Calculated properties

formula	symmetry	system	method	result
SrCuZnGa	R3m, rhombohedral	-	PBEsol	bulk elastic modulus 54 GPa
BiSbIn2O6	Pmn21, orthorhombic	[001] axis strained uniaxially by +1%	r2SCAN	longest center-to-vertex distance in the Bi coordination polyhedron 2.219 angstrom; average strain perpendicular to the loading direction -0.317 %
ZnIn2	I4/mcm	-	HSE06	E_f 0.0 eV/atom
Ba3Ca4O7	Immm	-	SCAN0	calculated minimum vertical band gap 4.782 eV